First-principles data

zirconium aluminum germanide (Zr2AlGe3) (Amm2, #38) by DFT-r2SCAN (remark: metallic, and in good metals electrons carry most of the heat) → bulk over shear modulus 1.41, longitudinal sound speed 5.90 km/s, transverse sound speed 3.56 km/s, mean sound speed 3.94 km/s, Debye temperature 446 K, minimum lattice thermal conductivity 1.0 W/(m K)
Y2MgSn2 intermetallic (P4/mbm, #127) by DFT-r2SCAN (remark: metallic, and in good metals electrons carry most of the heat) → bulk over shear modulus 1.42, longitudinal sound speed 4.80 km/s, transverse sound speed 2.90 km/s, mean sound speed 3.20 km/s, Debye temperature 320 K, minimum lattice thermal conductivity 0.66 W/(m K)
yttrium copper platinum oxide (YCu3Pt4O12) (Im-3, #204) by DFT-r2SCAN (remark: metallic, and in good metals electrons carry most of the heat) → bulk over shear modulus 4.38, longitudinal sound speed 5.51 km/s, transverse sound speed 2.30 km/s, mean sound speed 2.61 km/s, Debye temperature 352 K, minimum lattice thermal conductivity 1.2 W/(m K)
SrRhIrSn2 (P4/nmm) by DFT-r2SCAN (remark: metallic, and in good metals electrons carry most of the heat) → bulk over shear modulus 3.54, longitudinal sound speed 4.02 km/s, transverse sound speed 1.82 km/s, mean sound speed 2.06 km/s, Debye temperature 218 K, minimum lattice thermal conductivity 0.54 W/(m K)
C7H11Cl4N2Sb (C2/c, #15) by r2SCAN+rVV10 → bulk over shear modulus 3.50, longitudinal sound speed 3.13 km/s, transverse sound speed 1.42 km/s, mean sound speed 1.60 km/s, Debye temperature 207 K, minimum lattice thermal conductivity 0.63 W/(m K)
Sc3TaMn8 intermetallic (P1, #1) by DFT-r2SCAN (remark: metallic, and in good metals electrons carry most of the heat) → bulk over shear modulus 1.00, longitudinal sound speed 5.09 km/s, transverse sound speed 3.33 km/s, mean sound speed 3.65 km/s, Debye temperature 432 K, minimum lattice thermal conductivity 1.0 W/(m K)
ZnInGaTe3S (P1) by r2SCAN+rVV10 → bulk over shear modulus 1.79, longitudinal sound speed 3.43 km/s, transverse sound speed 1.94 km/s, mean sound speed 2.16 km/s, Debye temperature 208 K, minimum lattice thermal conductivity 0.43 W/(m K)
strontium lanthanum bismuth oxide (Sr2LaBiO6) (P2_1/c, #14) by DFT-r2SCAN → bulk over shear modulus 2.19, longitudinal sound speed 5.40 km/s, transverse sound speed 2.88 km/s, mean sound speed 3.21 km/s, Debye temperature 380 K, minimum lattice thermal conductivity 0.98 W/(m K)
YSc3C2Se2 (P3m1) by DFT-r2SCAN → bulk over shear modulus 1.44, longitudinal sound speed 6.82 km/s, transverse sound speed 4.10 km/s, mean sound speed 4.53 km/s, Debye temperature 521 K, minimum lattice thermal conductivity 1.2 W/(m K)
Mo5RhIr4 intermetallic (P4/mmm, #123) by DFT-r2SCAN (remark: metallic, and in good metals electrons carry most of the heat) → bulk over shear modulus 1.75, longitudinal sound speed 6.12 km/s, transverse sound speed 3.49 km/s, mean sound speed 3.88 km/s, Debye temperature 471 K, minimum lattice thermal conductivity 1.2 W/(m K)
orthorhombic bismuth triselenide (Pnma, #62) by r2SCAN+rVV10 → bulk over shear modulus 2.20, longitudinal sound speed 2.54 km/s, transverse sound speed 1.35 km/s, mean sound speed 1.51 km/s, Debye temperature 147 K, minimum lattice thermal conductivity 0.31 W/(m K) [measured: Bi2Se3 (R-3m): Debye temperature = 182 K (0 K)]
NaV3(SO4)2(OH)6 (R-3m, #166) by r2SCAN+U → bulk over shear modulus 1.56, longitudinal sound speed 6.14 km/s, transverse sound speed 3.61 km/s, mean sound speed 4.00 km/s, Debye temperature 554 K, minimum lattice thermal conductivity 1.6 W/(m K)
scandium niobium carbide (ScNb4C4) (I4/m, #87) by DFT-r2SCAN (remark: metallic, and in good metals electrons carry most of the heat) → bulk over shear modulus 1.43, longitudinal sound speed 8.05 km/s, transverse sound speed 4.84 km/s, mean sound speed 5.36 km/s, Debye temperature 683 K, minimum lattice thermal conductivity 1.8 W/(m K)
Ir5Ga4Al (P4/mmm) by DFT-r2SCAN (remark: metallic, and in good metals electrons carry most of the heat) → bulk over shear modulus 4.56, longitudinal sound speed 4.54 km/s, transverse sound speed 1.87 km/s, mean sound speed 2.12 km/s, Debye temperature 263 K, minimum lattice thermal conductivity 0.80 W/(m K)
Nb2Ru3Sn2 intermetallic (R3m, #160) by DFT-r2SCAN → bulk over shear modulus 2.23, longitudinal sound speed 5.75 km/s, transverse sound speed 3.05 km/s, mean sound speed 3.40 km/s, Debye temperature 390 K, minimum lattice thermal conductivity 0.98 W/(m K)
La3Ag2Al7 intermetallic (R-3m, #166) by DFT-r2SCAN (remark: metallic, and in good metals electrons carry most of the heat) → bulk over shear modulus 1.57, longitudinal sound speed 5.23 km/s, transverse sound speed 3.07 km/s, mean sound speed 3.40 km/s, Debye temperature 367 K, minimum lattice thermal conductivity 0.83 W/(m K)
wurtzite aluminum arsenide (P6_3mc, #186) by DFT-r2SCAN → bulk over shear modulus 1.74, longitudinal sound speed 6.02 km/s, transverse sound speed 3.44 km/s, mean sound speed 3.82 km/s, Debye temperature 400 K, minimum lattice thermal conductivity 0.89 W/(m K) [measured: AlAs (F-43m): longitudinal speed of sound = 5.7 km/s (approximate, derived from GaAs/AlAs superlattice line frequencies with elastic model, along growth axis, Raman folded acoustic phonons); AlAs (cubic, F-43m): Debye temperature = 417 K (300 K)]
La4Ga3 (R-3) by DFT-r2SCAN (remark: metallic, and in good metals electrons carry most of the heat) → bulk over shear modulus 3.69, longitudinal sound speed 2.97 km/s, transverse sound speed 1.33 km/s, mean sound speed 1.50 km/s, Debye temperature 147 K, minimum lattice thermal conductivity 0.34 W/(m K)
CaAg4Al6 intermetallic (P-6m2, #187) by DFT-r2SCAN (remark: metallic, and in good metals electrons carry most of the heat) → bulk over shear modulus 4.47, longitudinal sound speed 4.60 km/s, transverse sound speed 1.91 km/s, mean sound speed 2.16 km/s, Debye temperature 244 K, minimum lattice thermal conductivity 0.67 W/(m K)
MgSb4Te7 (P-3m1, #164) by r2SCAN+rVV10 → bulk over shear modulus 1.64, longitudinal sound speed 3.12 km/s, transverse sound speed 1.81 km/s, mean sound speed 2.01 km/s, Debye temperature 188 K, minimum lattice thermal conductivity 0.37 W/(m K)
Ba2Mn2OSe2F2 (I4/mmm, #139) by DFT-r2SCAN → bulk over shear modulus 1.94, longitudinal sound speed 4.45 km/s, transverse sound speed 2.46 km/s, mean sound speed 2.74 km/s, Debye temperature 301 K, minimum lattice thermal conductivity 0.71 W/(m K)
titanium tin oxide (TiSn2O6) (P4_2/mnm, #136) by DFT-r2SCAN → bulk over shear modulus 2.08, longitudinal sound speed 7.64 km/s, transverse sound speed 4.14 km/s, mean sound speed 4.62 km/s, Debye temperature 608 K, minimum lattice thermal conductivity 1.7 W/(m K)
LaNiIn intermetallic (P-62m, #189) by DFT-r2SCAN (remark: metallic, and in good metals electrons carry most of the heat) → bulk over shear modulus 3.00, longitudinal sound speed 3.79 km/s, transverse sound speed 1.82 km/s, mean sound speed 2.05 km/s, Debye temperature 216 K, minimum lattice thermal conductivity 0.52 W/(m K)
Ba2AgAu (P21/m) by DFT-r2SCAN (remark: metallic, and in good metals electrons carry most of the heat) → bulk over shear modulus 2.28, longitudinal sound speed 2.55 km/s, transverse sound speed 1.34 km/s, mean sound speed 1.50 km/s, Debye temperature 137 K, minimum lattice thermal conductivity 0.27 W/(m K)